HSE06 gives Ti<sub>5</sub>Ru<sub>3</sub> (110) (P4/mmm) (6.5 Å thick film) an electronic DOS in a window of about ±0.2 eV centered on the Fermi energy of 0.521 states/eV per atom.
HSE06 predicts that the (001) surface of Cr3C (Pnma) (4.5 Å film) has an electronic DOS in a window of about ±0.2 eV centered on the Fermi energy of 0.339 states/eV per atom.